Computed values

Calculations on the elementary step Al(CH3)Br* + * → Al(CH3)* + Br* on W(110) with harmonic transition-state theory on rev-vdW-DF2 (remark: this method missed its lab check on barriers) yield a log10 of the backward rate constant in s⁻¹ (300 °C, per site at unit coverages) of 9.1. With harmonic transition-state theory on r²SCAN+rVV10//rev-vdW-DF2, we obtain for *AlH(CH3)2Cl + *Ti(CH3)Cl2 → *Ti(CH3)2Cl2 + *AlH(CH3)Cl on Al-terminated Al3Ti(110) (remark: the same calculation in rev-vdW-DF2 missed its lab check on barriers) a log10 of the backward rate constant in s⁻¹ (300 °C, per site at unit coverages) of 4.7. Calculations on CCH2CH2CCCH2CHC(ads) → CCH2CH2C(ads) + CCH2CHC(ads) on O-covered Ir(211), initial O coverage 3.7 atoms nm⁻² (slab area 1.09 × 10⁻¹⁴ cm² per cell) with harmonic transition-state theory on optB88-vdW//rev-vdW-DF2 (remark: the same calculation in rev-vdW-DF2 missed its lab check on clean surfaces' barriers) yield a log10 of the backward rate constant in s⁻¹ (300 °C, per site at unit coverages) of 1.3. With harmonic transition-state theory on rev-vdW-DF2, we obtain for Si3H8* → SiH3SiH2* + SiH3* on the Si-terminated ZrSi2(021) surface (c < a < b) (remark: this method missed its lab check on barriers; the saddle is mainly another motion than the bond's breaking) a log10 of the backward rate constant in s⁻¹ (300 °C, per site at unit coverages) of -3.0 and a log10 of the reaction probability per collision from the gas (300 °C) of -0.2. Calculations on the elementary step Ru(PF3)2* + * → Ru(PF3)* + PF3* on Al-terminated RuAl(100) with harmonic transition-state theory on optB88-vdW//rev-vdW-DF2 (remark: the same calculation in rev-vdW-DF2 missed its lab check on barriers; an adsorbate has partly split) yield a log10 of the backward rate constant in s⁻¹ (300 °C, per site at unit coverages) of -0.8. With harmonic transition-state theory on RPBE//rev-vdW-DF2, we obtain for the reaction CHC* → CH* + C* on Si-terminated tetragonal WSi2(112) (remark: the surface itself rearranges; a much lower path may exist) a log10 of the backward rate constant in s⁻¹ (300 °C, per site at unit coverages) of -0.4. With harmonic transition-state theory on optB88-vdW//rev-vdW-DF2, we obtain for the dissociation Al(C2H5)2(acac)* → Al(C2H5)2* + acac* on the Al/Ir-terminated IrAl(110) surface (acac: acetylacetonate) (remark: the same calculation in rev-vdW-DF2 missed its lab check on barriers; the barrier may be far too high, as the path may not begin at the reactant's lowest pose) a log10 of the backward rate constant in s⁻¹ (300 °C, per site at unit coverages) of 10.8 and a log10 of the reaction probability per collision from the gas (300 °C) of 0.0. Calculations on loss of one I atom from adsorbed MoOI4 to the surface, forming MoOI3* and I*, on Si-terminated MoSi2(112) in the tetragonal phase with harmonic transition-state theory on RPBE//rev-vdW-DF2 yield a log10 of the backward rate constant in s⁻¹ (300 °C, per site at unit coverages) of 0.0 and a log10 of the reaction probability per collision from the gas (300 °C) of 0.0. With harmonic transition-state theory on RPBE//rev-vdW-DF2, we obtain for SiFN(CH3)2* dissociation to N(CH3)2* + SiF* on Si-terminated TiSi2 (C54) (111) (remark: a lower minimum than the products' lies just after the saddle) a log10 of the backward rate constant in s⁻¹ (300 °C, per site at unit coverages) of 11.4. With harmonic transition-state theory on r²SCAN+rVV10//rev-vdW-DF2, we obtain for the reaction of adsorbed TiI4 with adsorbed AlCl2 to give adsorbed AlCl2I and adsorbed TiI3 on Al-terminated γ-TiAl(110) (remark: the same calculation in rev-vdW-DF2 missed its lab check on barriers; the energy of spin polarization is rev-vdW-DF2's; DFT didn't follow the whole path; the slab's lower magnetic state isn't used) a log10 of the backward rate constant in s⁻¹ (300 °C, per site at unit coverages) of -2.2. With harmonic transition-state theory on RPBE//rev-vdW-DF2, we obtain for the reaction SiHF* → SiF* + H* on Si/Ti-terminated Ti5Si3(0001) (remark: its magnetic state may differ from rev-vdW-DF2's; the program warned about an electronic state; the barrier may be too low, as DFT didn't follow the whole path) a log10 of the backward rate constant in s⁻¹ (300 °C, per site at unit coverages) of -0.3. With harmonic transition-state theory on rev-vdW-DF2, we obtain for surface decomposition of SiHN(CH3)2* to SiN(CH3)2* + H* on the Si termination of NbSi2(10-12) (remark: this method missed its lab check on barriers) a log10 of the backward rate constant in s⁻¹ (300 °C, per site at unit coverages) of 9.0. With harmonic transition-state theory on RPBE//rev-vdW-DF2, we obtain for the reaction SiCl3OCH3* → CH3O* + SiCl3* on Si-terminated TaSi2(10-12) (remark: DFT didn't follow the whole path) a log10 of the backward rate constant in s⁻¹ (300 °C, per site at unit coverages) of 1.3 and a log10 of the reaction probability per collision from the gas (300 °C) of -15.9. With harmonic transition-state theory on optB88-vdW//rev-vdW-DF2, we obtain for the reaction Ru(EtCp)(dmpd)* → Ru(CH3C(CH)CHC(CH2)CH3)(EtCp)* + H* on Ru(0001) (dmpd: 2,4-dimethylpentadienyl) (remark: the same calculation in rev-vdW-DF2 missed its lab check on barriers) a log10 of the backward rate constant in s⁻¹ (300 °C, per site at unit coverages) of -15.1 and a log10 of the reaction probability per collision from the gas (300 °C) of 0.0. Calculations on the reaction Co(CH3CH(CH2)CH3)Cl* → Co(CH3C(CH2)CH3)Cl* + H* on Al/Co-terminated CoAl(110) with harmonic transition-state theory on RPBE//rev-vdW-DF2 (remark: the barrier may be too low, as DFT didn't follow the whole path; the saddle is mainly another motion than the bond's breaking) yield a log10 of the backward rate constant in s⁻¹ (300 °C, per site at unit coverages) of 3.6. With harmonic transition-state theory on rev-vdW-DF2, we obtain for the reaction Ti(NH3)F4* → TiF4* + NH3* on N/Ti-terminated TiN(100) (remark: this method missed its lab check on barriers; a lower minimum than the products' lies just after the saddle) a log10 of the backward rate constant in s⁻¹ (300 °C, per site at unit coverages) of 4.8. With harmonic transition-state theory on rev-vdW-DF2, we obtain for decomposition of adsorbed Mo(PF2)2(PF3)3 to adsorbed Mo(PF2)2(PF3)2 and adsorbed PF3 on the Mo(110) surface (remark: this method missed its lab check on barriers; the barrier may be too low, as DFT didn't follow the whole path) a log10 of the backward rate constant in s⁻¹ (300 °C, per site at unit coverages) of 4.1. Calculations on *AlCl2 + *CuI → *AlCl2I + *Cu on Al-terminated θ-phase CuAl2(001) with harmonic transition-state theory on rev-vdW-DF2 (remark: this method missed its lab check on barriers; the surface itself rearranges; the saddle is only one stage's, and another may be higher; DFT didn't follow the whole path) yield a log10 of the backward rate constant in s⁻¹ (300 °C, per site at unit coverages) of 9.2. Calculations on Rh(CH3CH(CH2)CH3)F5* + H* → RhF5* + CH3CH(CH3)CH3* on the Al/Rh-terminated RhAl(110) surface with harmonic transition-state theory on r²SCAN+rVV10//rev-vdW-DF2 (remark: the same calculation in rev-vdW-DF2 missed its lab check on barriers; only an estimate, as no saddle converged; a reactant or product has no intact minimum) yield a log10 of the backward rate constant in s⁻¹ (300 °C, per site at unit coverages) of -12.8. With harmonic transition-state theory on RPBE//rev-vdW-DF2, we obtain for the Langmuir–Hinshelwood reaction PtCl2(CO)2* + H* → PtCl(CO)2* + HCl* on the Si termination of PtSi(011) (axis convention b < a < c) (remark: a bond is so stretched that an adsorbate may be little more than its pieces; further bonds break past the saddle) a log10 of the backward rate constant in s⁻¹ (300 °C, per site at unit coverages) of 8.2. Calculations on the surface reaction Mo(NH2)Br2(ads) + H(ads) → Mo(NH2)Br(ads) + HBr(ads) on Mo/N-terminated β-Mo2N(001) with harmonic transition-state theory on rev-vdW-DF2 (remark: this method missed its lab check on barriers; the program warned about an electronic state; close to its periodic image, so may depend on the cell's size; no saddle, and the path may rise further) yield a log10 of the backward rate constant in s⁻¹ (300 °C, per site at unit coverages) of 7.4. Calculations on breakdown of CNH already adsorbed on Si-terminated NiSi2(111) into NH* and adsorbed C with harmonic transition-state theory on RPBE//rev-vdW-DF2 (remark: the surface itself rearranges; a lower minimum than the products' lies just after the saddle) yield a log10 of the backward rate constant in s⁻¹ (300 °C, per site at unit coverages) of 6.0. Calculations on the reaction AlH(CH3)2* → Al(CH3)2* + H* on Al/Ni-terminated NiAl(110) precovered with 12.8 Al per nm² (0.94 nm² cell) with harmonic transition-state theory on r²SCAN+rVV10//rev-vdW-DF2 (remark: the same calculation in rev-vdW-DF2 missed its lab check on clean surfaces' barriers; an adsorbed state may be short-lived; the surface itself rearranges) yield a log10 of the backward rate constant in s⁻¹ (300 °C, per site at unit coverages) of 12.3. Calculations on the reaction RhCl(PF3)2* + Al* → Rh(PF3)2* + AlCl* on Rh(111) with harmonic transition-state theory on optB88-vdW//rev-vdW-DF2 (remark: the same calculation in rev-vdW-DF2 missed its lab check on barriers; a lower minimum than the products' lies just after the saddle) yield a log10 of the backward rate constant in s⁻¹ (300 °C, per site at unit coverages) of 6.4.